CH3CCCCH* → CH2CCCCH* + H* on Mo(110) / harmonic transition-state theory on rev-vdW-DF2 (remark: this method missed its lab check on barriers) / log₁₀ of the forward rate constant kf (s⁻¹) at 200 °C: 7.6 / log₁₀ of the forward rate constant kf (s⁻¹) at 300 °C: 8.5 / log₁₀ of the forward rate constant kf (s⁻¹) at 400 °C: 9.2 / log10 kb (s⁻¹ per site, unit coverages) at 300 °C: 7.9 / log10 of the reactive uptake coefficient per gas-surface collision at T = 300 °C: 0.0
the reaction cyclo[C(C(C)(CH2))CH(O)CC(C)CHCH]* → CH2C(C)CCHCHC(C)CCHO* on Ru(0001) / harmonic transition-state theory on RPBE//rev-vdW-DF2 / log₁₀ of the forward rate constant kf (s⁻¹) at 200 °C: 9.2 / log₁₀ of the forward rate constant kf (s⁻¹) at 300 °C: 10.0 / log₁₀ of the forward rate constant kf (s⁻¹) at 400 °C: 10.5 / log10 of the reverse rate constant in s⁻¹ at 300 °C: 2.1
the reaction CCHCHCHCC* → CCHCHCHC* + C* on Ir(111) / harmonic transition-state theory on rev-vdW-DF2 (remark: this method missed its lab check on barriers) / log₁₀ of the forward rate constant kf (s⁻¹) at 200 °C: 4.0 / log₁₀ of the forward rate constant kf (s⁻¹) at 300 °C: 5.6 / log₁₀ of the forward rate constant kf (s⁻¹) at 400 °C: 6.7 / log10 kb (s⁻¹ per site, unit coverages) at 300 °C: 0.1
cyclo[CH(O)CHCH2CHCHCH]_ad + O_ad → cyclo[CCH(O)CHCHCHCH2]_ad + OH_ad on the (211) surface of Rh / harmonic transition-state theory on rev-vdW-DF2 (remark: this method missed its lab check on barriers) / log10 of the forward rate coefficient in s⁻¹ per surface site at 200 °C, for unit coverages of the reactants: 3.2 / log10 of the forward rate coefficient in s⁻¹ per surface site at 300 °C, for unit coverages of the reactants: 4.9 / log10 of the forward rate coefficient in s⁻¹ per surface site at 400 °C, for unit coverages of the reactants: 6.2 / log10 kb (s⁻¹ per site, unit coverages) at 300 °C: 1.0
surface reaction Al(N(CH3)2)3(ads) + CuCl(ads) → Al(N(CH3)2)3Cl(ads) + Cu(ads) on θ-CuAl2(001) with Al termination / harmonic transition-state theory on optB88-vdW//rev-vdW-DF2 (remark: the same calculation in rev-vdW-DF2 missed its lab check on barriers; the surface itself rearranges) / log10 of the forward rate coefficient in s⁻¹ per surface site at 200 °C, for unit coverages of the reactants: 3.5 / log10 of the forward rate coefficient in s⁻¹ per surface site at 300 °C, for unit coverages of the reactants: 5.0 / log10 of the forward rate coefficient in s⁻¹ per surface site at 400 °C, for unit coverages of the reactants: 6.0 / log10 kb (s⁻¹ per site, unit coverages) at 300 °C: 4.0
the reaction MoOBr* → MoBr* + O* on Si-terminated tetragonal MoSi2(112) / harmonic transition-state theory on optB88-vdW//rev-vdW-DF2 (remark: the same calculation in rev-vdW-DF2 missed its lab check on barriers) / log₁₀ of the forward rate constant kf (s⁻¹) at 200 °C: 2.4 / log₁₀ of the forward rate constant kf (s⁻¹) at 300 °C: 4.2 / log₁₀ of the forward rate constant kf (s⁻¹) at 400 °C: 5.5 / log10 kb (s⁻¹ per site, unit coverages) at 300 °C: 3.8
the reaction Ta(NH2)(HF)F2* → Ta(NH2)F2* + HF* on N-terminated ε-TaN(10-11) / harmonic transition-state theory on optB88-vdW//rev-vdW-DF2 (remark: the same calculation in rev-vdW-DF2 missed its lab check on barriers; a reactant or product has no intact minimum) / log₁₀ of the forward rate constant kf (s⁻¹) at 200 °C: 12.0 / log₁₀ of the forward rate constant kf (s⁻¹) at 300 °C: 12.3 / log₁₀ of the forward rate constant kf (s⁻¹) at 400 °C: 12.5
reaction Al(CH3)* → Al* + CH3* on Al-terminated Al3Ti(110) / harmonic transition-state theory on rev-vdW-DF2 (remark: this method missed its lab check on barriers) / log₁₀ of the forward rate constant kf (s⁻¹) at 200 °C: 0.7 / log₁₀ of the forward rate constant kf (s⁻¹) at 300 °C: 2.7 / log₁₀ of the forward rate constant kf (s⁻¹) at 400 °C: 4.1 / log10 kb (s⁻¹ per site, unit coverages) at 300 °C: 7.4
reaction TiF* → Ti* + F* on Si/Ti-terminated C54-TiSi2(131) (axes a < b < c) / harmonic transition-state theory on RPBE//rev-vdW-DF2 / log₁₀ of the forward rate constant kf (s⁻¹) at 200 °C: 0.8 / log₁₀ of the forward rate constant kf (s⁻¹) at 300 °C: 2.9 / log₁₀ of the forward rate constant kf (s⁻¹) at 400 °C: 4.5 / log10 kb (s⁻¹ per site, unit coverages) at 300 °C: 7.0